{"formula": "Hf₂ON₂", "sg": "C2/m, #12", "xc": "derived from evGW0 from r²SCAN and from G0W0@r²SCAN", "ΔEg (evGW₀ − G₀W₀) [eV]": 0.14}